Calculations on the point defect Pᵢ in cristobalite-like germanium diselenide [I4̄2d, no. 122] with DD-RSH-CAM (remark: a lower state may be missing; a charge may not be stable; a further charge may be stable; this method missed its lab check) yield a minimum stable charge state of -1 e.
With ωB97M-V/SMD//B3LYP-D4 with no outer waters, we obtain for [Cu(H₂O)₄]⁺ in aqueous solution (tetrahedral, S = 0) a minimum copper–water Wiberg bond index of 0.10 and a max. WBI(Cu–OH2) of 0.12.